First-principles data

According to the study of doping limits (r2SCAN, against HSE06's band edges), orthorhombic Ag1 C1 K1 O3 [Ibca, no. 73] has an n-type doping limit (E_CBM − EF) of 1.45 eV and a p-type doping limit above the VBM of -0.31 eV.
At the the study of doping limits (r2SCAN, against HSE06's band edges) level, orthorhombic O7 Ra3 Ti2 [Fmm2, no. 42] shows an n-type doping limit (E_CBM − EF) of -0.19 eV and a p-type doping limit above the VBM of 1.22 eV.
According to the study of doping limits (r2SCAN+rVV10, against HSE06's band edges), monoclinic Al1 Na3 Te3 [P2_1/c, no. 14] has an n-type doping limit (E_CBM − EF) of 0.66 eV, a p-type doping limit above the VBM of 0.61 eV and a max(n-type doping limit below CBM, p-type doping limit above VBM) of 0.66 eV.
At the the study of doping limits (r2SCAN, against HSE06's band edges) level, orthorhombic O5 Ta1 V1 [Pnma, no. 62] shows an n-type doping limit (E_CBM − EF) of -0.30 eV and a p-type doping limit above the VBM of 1.47 eV.
At the the study of doping limits (r2SCAN, against HSE06's band edges) level, tetragonal Ga2 Ge1 Mg1 N4 [I-42m, no. 121] shows an n-type doping limit (E_CBM − EF) of 0.78 eV, a p-type doping limit above the VBM of 1.72 eV and a max(n-type doping limit below CBM, p-type doping limit above VBM) of 1.72 eV.
At the the study of doping limits (r2SCAN, against HSE06's band edges) level, tetragonal Ag3 Hg2 In3 Te8 [P-4, no. 81] shows an n-type doping limit (E_CBM − EF) of -0.15 eV and a p-type doping limit above the VBM of 0.14 eV.
At the the study of doping limits (r2SCAN, against HSE06's band edges) level, Ca3GaN3 [P63/m] shows an n-type doping limit (E_CBM − EF) of -1.15 eV and a p-type doping limit above the VBM of 0.85 eV.
According to the study of doping limits (r2SCAN+rVV10, against HSE06's band edges), monoclinic As2 Se4 Si1 [Cm, no. 8] has an n-type doping limit (E_CBM − EF) of 1.515 eV and a p-type doping limit above the VBM of 1.03 eV.